Within MACE-MPA-0 (machine-learned potential), the W-Mo-Co compound WMoCo6 in P-6m2 (ε_[11-20] = -2%, uniaxial) is found to have an E_strain of 5.893 meV per atom and a longitudinal stress in uniaxial tension (+) or compression (−) of -8.309 GPa.
WTiAl10 in P312 (-1% uniaxial strain along [0001]) was studied in DFT-PBEsol, where its E_strain equals 1.130 meV per atom and its longitudinal stress in uniaxial tension (+) or compression (−) equals -2.049 GPa.
chalcopyrite ZnSnP2 in I-42d (ε_[001] = +3%, uniaxial) was studied in SevenNet-0 (machine-learned potential), where its E_strain equals 3.541 meV per atom and its longitudinal stress in uniaxial tension (+) or compression (−) equals 1.650 GPa.
Within DFT (LDA), a sheet of WSeTe (-0.5% biaxial strain in its plane) is found to have an E_strain of 1.001 meV per atom and an average in-plane stress (tensile positive) of -0.720 N/m.
W2MoO9 (tungsten molybdenum oxide) in Cmmm (ε_[001] = +1.5%, uniaxial) was studied in DFT-PBE, where its E_strain equals 5.035 meV per atom and its longitudinal stress in uniaxial tension (+) or compression (−) equals 8.137 GPa.
Within CHGNet 0.3.0 (machine-learned potential), CdMnTe2 (cadmium manganese telluride) in Cmmm (-1% isotropic strain within the (100) plane) is found to have an E_strain of 1.045 meV per atom and an avg. in-plane stress (+ = tension) of -0.629 GPa.
Within PBE+D3(BJ), PdS2 in Pbca (-0.8% biaxial strain in the (001) plane) is found to have an E_strain of 1.260 meV per atom and an avg. in-plane stress (+ = tension) of -1.452 GPa.
Within DFT-PBE, In3ScO6 in R3 (+4.5% shear strain between [1-100] and [11-20]) is found to have an E_strain of 5.304 meV per atom and a τ_shear of 2.928 GPa.